RPBE ΔSCF on r2SCAN+rVV10 geometries gives a surface Co atom (bonded to 7 Si, and to Cl of the adsorbate; 0.5 Å below the adsorbate-free surface's top heavy atom; one of 2 alike) beside reacted SiCl4 (split into Cl2Si (on Co) and 2 × Cl (on Co and Si)) on adsorbate-free (111) surface of CoSi2 with Si/Co/Si as its top three atomic layers (adsorption density 0.91 nm⁻²) (remark: its lab check passed, but had no case like this; other products may be lower) an EB(Co 2p3/2) − EB(substrate Co 2p3/2) of -0.25 eV.

PBEsol ΔSCF on r2SCAN+rVV10 geometries gives a surface Co atom (bonded to H and 9 Co, and to P of the adsorbate; 0.1 Å above the adsorbate-free surface's top heavy atom; one of 2 alike) beside reacted PH3 (split into PH2 (on Co) and H (on Co)) on adsorbate-free Co (0001) facet (adsorption density 1.19 nm⁻²) (remark: its lab check passed, but had no case like this; other products may be lower; about the mean of a spin-split line) an EB(Co 2p3/2) − EB(substrate Co 2p3/2) of -0.05 eV.